{"compound": "protonolysis reaction SiH3CH3(g) + H2(g) → SiH4(g) + CH4(g)", "method": "r2SCAN-D4//ωB97X-D3(BJ)", "reaction enthalpy at 298 K [kJ/mol]": -14.8}
{"compound": "gas-phase protolysis Pt(MeCp)(CH3)(OH)2 + H2O → Pt(MeCp)(OH)3 + CH4", "method": "PBE0-D3(BJ)//ωB97X-D3(BJ)", "remark": "the same calculation in ωB97M-V missed its lab check on transition metals' reaction enthalpies", "reaction enthalpy at 298 K [kJ/mol]": 26.4}
{"compound": "the gas-phase protolysis WO(CH3O)2Cl2 + CH3OH → WO(CH3O)3Cl + HCl", "method": "PBE0-D3(BJ)//ωB97X-D3(BJ)", "remark": "the same calculation in ωB97M-V missed its lab check on transition metals' reaction enthalpies", "reaction enthalpy at 298 K [kJ/mol]": 13.6}
{"compound": "the gas-phase silylation Ni(CH2CHCH2)Cp + Si2Cl6 → Ni(SiCl3)Cp + SiCl3CH2CHCH2", "method": "ωB97M-V//ωB97X-D3(BJ)", "remark": "not checked against measurements; a ground state's spin is unsure", "reaction enthalpy at 298 K [kJ/mol]": 8.8, "Gibbs energy of reaction at 100 °C and 1 bar [kJ/mol]": -12.8, "Gibbs energy of reaction at 200 °C and 1 bar [kJ/mol]": -18.1, "Gibbs energy of reaction at 300 °C and 1 bar [kJ/mol]": -23.3, "Gibbs energy of reaction at 400 °C and 1 bar [kJ/mol]": -28.4}
{"compound": "gas-phase oxidative addition Rh(EtCp) + PH3 → RhH(EtCp)(PH2)", "method": "PBE0-D3(BJ)//ωB97X-D3(BJ)", "remark": "the same calculation in ωB97M-V missed its lab check on transition metals' reaction enthalpies", "reaction enthalpy at 298 K [kJ/mol]": -196.3}
{"compound": "gas-phase ligand exchange SiH(N(CH3)2)3 + Zn(C2H5)2 ⟶ Si(CH2CH3)(N(CH3)2)3 + ZnH(C2H5)", "method": "ωB97M-V//ωB97X-D3(BJ)", "remark": "not checked against measurements", "reaction enthalpy at 298 K [kJ/mol]": -32.1, "Gibbs energy of reaction at 100 °C and 1 bar [kJ/mol]": -25.9, "Gibbs energy of reaction at 200 °C and 1 bar [kJ/mol]": -25.1, "Gibbs energy of reaction at 300 °C and 1 bar [kJ/mol]": -24.5, "Gibbs energy of reaction at 400 °C and 1 bar [kJ/mol]": -24.1}
{"compound": "gas-phase protolysis Pt(MeCp)(CH3)2(NH2) + NH3 → Pt(MeCp)(CH3)(NH2)2 + CH4", "method": "r2SCAN-D4//ωB97X-D3(BJ)", "remark": "the same calculation in ωB97M-V missed its lab check on transition metals' reaction enthalpies", "reaction enthalpy at 298 K [kJ/mol]": 21.7}
{"compound": "protolysis reaction ScBr3(g) + HN(CH3)2(g) → Sc(N(CH3)2)Br2(g) + HBr(g)", "method": "CCSD(T)//ωB97X-D3(BJ)", "remark": "the same calculation in ωB97M-V missed its lab check on transition metals' reaction enthalpies", "reaction enthalpy at 298 K [kJ/mol]": 76.3}
{"compound": "protonolysis reaction MoO2Br2(g) + CH3SH(g) → MoO2(CH3S)Br(g) + HBr(g)", "method": "PBE0-D3(BJ)//ωB97X-D3(BJ)", "remark": "the same calculation in ωB97M-V missed its lab check on transition metals' reaction enthalpies", "reaction enthalpy at 298 K [kJ/mol]": 20.1}
{"compound": "gas-phase protolysis Ni(tmeda)Cl2 + HN(CH3)2 → Ni(N(CH3)2)(tmeda)Cl + HCl", "system": "tmeda: tetramethylethylenediamine", "method": "ωB97M-V//ωB97X-D3(BJ)", "remark": "this method missed its lab check on transition metals' reaction enthalpies", "reaction enthalpy at 298 K [kJ/mol]": 149.3, "Gibbs energy of reaction at 100 °C and 1 bar [kJ/mol]": 158.1, "Gibbs energy of reaction at 200 °C and 1 bar [kJ/mol]": 160.6, "Gibbs energy of reaction at 300 °C and 1 bar [kJ/mol]": 163.0, "Gibbs energy of reaction at 400 °C and 1 bar [kJ/mol]": 165.4}
{"compound": "gas-phase reaction of CoCl2 with Si2H6 giving the oxidative-addition product Co(SiH3)2Cl2", "method": "CCSD(T)//ωB97X-D3(BJ)", "remark": "the same calculation in ωB97M-V missed its lab check on transition metals' reaction enthalpies; a large T1 diagnostic; a species has a lower, rearranged form; the bond is only partly broken in the product; a species is a high-lying doublet, not what would really form", "reaction enthalpy at 298 K [kJ/mol]": 56.0}
{"compound": "protonolysis reaction SiH2IN(CH3)2(g) + HI(g) → SiHI2N(CH3)2(g) + H2(g)", "method": "r2SCAN-D4//ωB97X-D3(BJ)", "reaction enthalpy at 298 K [kJ/mol]": -71.3}
{"compound": "protonolysis reaction BCl2I(g) + HI(g) → BClI2(g) + HCl(g)", "method": "PBE0-D3(BJ)//ωB97X-D3(BJ)", "reaction enthalpy at 298 K [kJ/mol]": 24.0}
{"compound": "the gas-phase ligand exchange Ti(CH3)3Br + Al(CH3)3 → Ti(CH3)4 + Al(CH3)2Br", "method": "ωB97M-V//ωB97X-D3(BJ)", "remark": "not checked against measurements", "reaction enthalpy at 298 K [kJ/mol]": 29.4, "Gibbs energy of reaction at 100 °C and 1 bar [kJ/mol]": 29.7, "Gibbs energy of reaction at 200 °C and 1 bar [kJ/mol]": 29.7, "Gibbs energy of reaction at 300 °C and 1 bar [kJ/mol]": 29.5, "Gibbs energy of reaction at 400 °C and 1 bar [kJ/mol]": 29.4}
{"compound": "gas-phase reaction of RhCl3 with H2O giving the oxidative-addition product RhH(OH)Cl3", "method": "PW6B95-D3(BJ)//ωB97X-D3(BJ)", "remark": "the same calculation in ωB97M-V missed its lab check on transition metals' reaction enthalpies; a ground state's spin is unsure; a species has a lower, rearranged form", "reaction enthalpy at 298 K [kJ/mol]": 101.2}
{"compound": "the gas-phase protolysis MoBr4 + HCl → MoBr3Cl + HBr", "method": "r2SCAN-D4//ωB97X-D3(BJ)", "remark": "the same calculation in ωB97M-V missed its lab check on transition metals' reaction enthalpies", "reaction enthalpy at 298 K [kJ/mol]": 6.1}
{"compound": "the gas-phase ligand exchange Rh(CH2CHCH2)3 + Al(N(CH3)2)3 → Rh(CH2CHCH2)2(N(CH3)2) + Al(CH2CHCH2)(N(CH3)2)2", "method": "PW6B95-D3(BJ)//ωB97X-D3(BJ)", "remark": "not checked against measurements", "reaction enthalpy at 298 K [kJ/mol]": 151.3}
{"compound": "exchange reaction ZrH2Cl2(g) + AlH3(g) → ZrH3Cl(g) + AlH2Cl(g)", "method": "PBE0-D3(BJ)//ωB97X-D3(BJ)", "remark": "not checked against measurements", "reaction enthalpy at 298 K [kJ/mol]": 56.9}
{"compound": "protonolysis reaction GeH(OH)3(g) + H2O(g) → Ge(OH)4(g) + H2(g)", "method": "PW6B95-D3(BJ)//ωB97X-D3(BJ)", "reaction enthalpy at 298 K [kJ/mol]": -35.8}
{"compound": "gas-phase oxidative addition Ru(PhEt) + CH4 → RuH(PhEt)(CH3)", "system": "PhEt: ethylbenzene", "method": "r2SCAN-D4//ωB97X-D3(BJ) (ωB97X-V for some structures)", "remark": "the same calculation in ωB97M-V missed its lab check on transition metals' reaction enthalpies", "reaction enthalpy at 298 K [kJ/mol]": -102.9}
{"compound": "exchange reaction RuH(O)F3(g) + AlH3(g) → RuH2(O)F2(g) + AlH2F(g)", "method": "PW6B95-D3(BJ)//ωB97X-D3(BJ)", "remark": "not checked against measurements; a species has a lower, rearranged form", "reaction enthalpy at 298 K [kJ/mol]": -223.7}
{"compound": "protolysis reaction VCl4(g) + HN(CH3)2(g) → V(N(CH3)2)Cl3(g) + HCl(g)", "method": "r2SCAN-D4//ωB97X-D3(BJ)", "remark": "the same calculation in ωB97M-V missed its lab check on transition metals' reaction enthalpies", "reaction enthalpy at 298 K [kJ/mol]": -12.8}
{"compound": "protonolysis reaction ZrHCl3(g) + H2(g) → ZrH2Cl2(g) + HCl(g)", "method": "ωB97M-V//ωB97X-D3(BJ)", "remark": "this method missed its lab check on transition metals' reaction enthalpies", "reaction enthalpy at 298 K [kJ/mol]": 195.9, "Gibbs energy of reaction at 100 °C and 1 bar [kJ/mol]": 185.1, "Gibbs energy of reaction at 200 °C and 1 bar [kJ/mol]": 182.0, "Gibbs energy of reaction at 300 °C and 1 bar [kJ/mol]": 179.1, "Gibbs energy of reaction at 400 °C and 1 bar [kJ/mol]": 176.1}
{"compound": "the gas-phase protolysis SnClI + HI → SnI2 + HCl", "method": "PBE0-D3(BJ)//ωB97X-D3(BJ)", "reaction enthalpy at 298 K [kJ/mol]": -19.4}
{"compound": "the gas-phase protolysis TaBr2Cl3 + HCl → TaBrCl4 + HBr", "method": "r2SCAN-D4//ωB97X-D3(BJ)", "remark": "the same calculation in ωB97M-V missed its lab check on transition metals' reaction enthalpies", "reaction enthalpy at 298 K [kJ/mol]": -3.4}
{"compound": "the gas-phase ligand exchange TaH3(CH3O)2 + AlH3 → TaH4(CH3O) + AlH2(CH3O)", "method": "ωB97M-V//ωB97X-D3(BJ)", "remark": "not checked against measurements", "reaction enthalpy at 298 K [kJ/mol]": 70.9, "Gibbs energy of reaction at 100 °C and 1 bar [kJ/mol]": 61.9, "Gibbs energy of reaction at 200 °C and 1 bar [kJ/mol]": 58.4, "Gibbs energy of reaction at 300 °C and 1 bar [kJ/mol]": 54.7, "Gibbs energy of reaction at 400 °C and 1 bar [kJ/mol]": 50.9}
{"compound": "gas-phase ligand exchange SiH2I2 + Al(N(CH3)2)3 → SiH2IN(CH3)2 + Al(N(CH3)2)2I", "method": "ωB97M-V//ωB97X-D3(BJ)", "remark": "not checked against measurements", "reaction enthalpy at 298 K [kJ/mol]": -65.3, "Gibbs energy of reaction at 100 °C and 1 bar [kJ/mol]": -71.9, "Gibbs energy of reaction at 200 °C and 1 bar [kJ/mol]": -73.3, "Gibbs energy of reaction at 300 °C and 1 bar [kJ/mol]": -74.7, "Gibbs energy of reaction at 400 °C and 1 bar [kJ/mol]": -76.0}
{"compound": "gas-phase oxidative addition CuCp + CH3OH → CuH(CH3O)Cp", "method": "r2SCAN-D4//ωB97X-D3(BJ)", "remark": "the same calculation in ωB97M-V missed its lab check on transition metals' reaction enthalpies; a species has a lower, rearranged form", "reaction enthalpy at 298 K [kJ/mol]": -19.5}
{"compound": "protonolysis reaction TiBr2I2(g) + HI(g) → TiBrI3(g) + HBr(g)", "method": "ωB97M-V//ωB97X-D3(BJ)", "remark": "this method missed its lab check on transition metals' reaction enthalpies", "reaction enthalpy at 298 K [kJ/mol]": 13.1, "Gibbs energy of reaction at 100 °C and 1 bar [kJ/mol]": 15.3, "Gibbs energy of reaction at 200 °C and 1 bar [kJ/mol]": 16.0, "Gibbs energy of reaction at 300 °C and 1 bar [kJ/mol]": 16.7, "Gibbs energy of reaction at 400 °C and 1 bar [kJ/mol]": 17.5}
{"compound": "gas-phase oxidative addition NbCp(CO)3 + H2O → NbHCp(OH)(CO)3", "method": "r2SCAN-D4//ωB97X-D3(BJ)", "remark": "the same calculation in ωB97M-V missed its lab check on transition metals' reaction enthalpies", "reaction enthalpy at 298 K [kJ/mol]": -61.1}
{"compound": "exchange reaction IrCl3(g) + SiH(CH3)3(g) → IrHCl2(g) + SiCl(CH3)3(g)", "method": "ωB97M-V//ωB97X-D3(BJ)", "remark": "not checked against measurements; strong spin-orbit coupling is left out", "reaction enthalpy at 298 K [kJ/mol]": -145.6, "Gibbs energy of reaction at 100 °C and 1 bar [kJ/mol]": -145.0, "Gibbs energy of reaction at 200 °C and 1 bar [kJ/mol]": -145.1, "Gibbs energy of reaction at 300 °C and 1 bar [kJ/mol]": -145.4, "Gibbs energy of reaction at 400 °C and 1 bar [kJ/mol]": -145.6}
{"compound": "the gas-phase abstraction Nb((CH3)3CN)(N(CH3)2)3 + OH → Nb(CH3C(CH2)(CH3)N)(N(CH3)2)3 + H2O", "method": "r2SCAN-D4//ωB97X-D3(BJ)", "remark": "the same calculation in ωB97M-V missed its lab check on transition metals' reaction enthalpies", "reaction enthalpy at 298 K [kJ/mol]": -68.7}